| crystal | space group | functional | largest local spin magnetic moment μ$_{spin}$ [μB] | maximum absolute local orbital moment [μB] |
|---|---|---|---|---|
| tetragonal KNaMnH$_6$ | P4/nmm, no. 129 | HSE06+SOC | 3.221 | 0.004 |